formula	symmetry	system	functional	remark	vacuum work function [eV]
CuSnSb (110) surface	F4̄3m, cubic	11.4 Å thick film	DFT-r2SCAN	-	4.4
Au₇Ag₂ (0001) surface	P3̄1m, trigonal	14.2 Å thick film	DFT-PBEsol	doubtful	5.2
TaAlB (001) surface	Cmcm, orthorhombic	4.6 Å thick film	v2-sregTM	-	4.2
Y₂Pd₆B (101̄1) surface	R3̄m, rhombohedral	9.7 Å thick film	DFT (LDA)	-	4.7
Fe₅Si (101) surface	P4/mmm, tetragonal	10.6 Å thick film	DFT-PBEsol	-	4.2
MnTe2	P-3m1	sheet, 3 layers	r2SCAN+rVV10	-	5.0
In₅N₂P₂Sb (100) surface	I4̄m2, tetragonal	5.9 Å thick film	DFT-PBEsol	-	4.4
Ta₃Nb₅ (110) surface	P4/mmm, tetragonal	6.9 Å thick film	DFT-HSE06	-	4.8
inverse Heusler Fe₂NiGa (110) surface	-	8.0 Å thick film	DFT-HSE06	-	4.7
HfMn₄P₂ (001) surface	P4₂/mnm, tetragonal	9.0 Å thick film	DFT (LDA)	-	4.7
Fe₅Ni	-	(010)-oriented slab, slab thickness ca. 15 Å, Miller indices {110} in the underlying cubic lattice, Ru substitution at the outermost Fe positions	DFT-PBEsol	doubtful	4.8
Hf₄NbC₅ (100) surface	I4/m, tetragonal	3.6 Å thick film	DFT-PBEsol	-	3.8
MgZr₂ (101̄1) surface	C2/m, monoclinic	10.9 Å thick film	DFT-HSE06	-	3.8
Ir₅RhAl₆ (010) surface	Cmmm, orthorhombic	6.3 Å thick film	DFT-HSE06	doubtful	5.0
Pd₄Au₂Cu₅ (001) surface	C2/m, monoclinic	11.6 Å thick film	DFT-r2SCAN	-	4.7
Mg₃Au₄Zn (110) surface	P4/mmm, tetragonal	6.9 Å thick film	vdW-DF2	-	4.5
SrRh₂As₂ (001) surface	P2₁/c, monoclinic	12.6 Å thick film	OFR2	-	4.0
Rh₂CoSe₆ (110) surface	C2/m, monoclinic	7.2 Å thick film	DFT-r2SCAN	-	5.4
MgZr₃N₄ (100) surface	I4/mmm, tetragonal	11.3 Å thick film	HISS	-	1.8
WPd3	Pmmn	(100) surface, 4.5 Å film	DFT-PBEsol	-	5.2
TaIr₂ (010) surface	Cmmm, orthorhombic	18.0 Å thick film	DFT-r2SCAN	-	5.1
PtPdNi₂ (112̄0) surface	R3̄m, rhombohedral	5.3 Å thick film	DFT-r2SCAN	-	4.7
Sc₅BiSe₄ (010) surface	Immm, orthorhombic	8.3 Å thick film	BEEF-vdW	-	3.4
TiMo₄ (0001) surface	R3̄m, rhombohedral	9.1 Å thick film	HLE17	-	4.3
Zr₄CoGa (101) surface	P4/mcc, tetragonal	4.1 Å thick film	DFT-r2SCAN	-	3.6
Au₈Ag₃In₂ (110) surface	Cmmm, orthorhombic	14.0 Å thick film	DFT-PBEsol	-	4.7
Sc₂Cu₂Zn₃ (100) surface	C2/m, monoclinic	12.5 Å thick film	DFT-HSE06	-	3.4
PdNiAuIn₂ (112̄0) surface	P3m1, trigonal	6.5 Å thick film	r2SCAN+rVV10	-	4.5
Cu₅In (100) surface	Cmmm, orthorhombic	5.7 Å thick film	vdW-DF-C09	-	4.4
Ba₂PdGe (112̄0) surface	R3m, rhombohedral	9.0 Å thick film	DFT-r2SCAN	-	2.6
CrB-type MnB (001) surface	-	8.8 Å thick film	DFT-PBEsol	-	4.6
LaYZn2In2	P-3m1	(11-20) surface, 9.3 Å film	AM05	-	3.2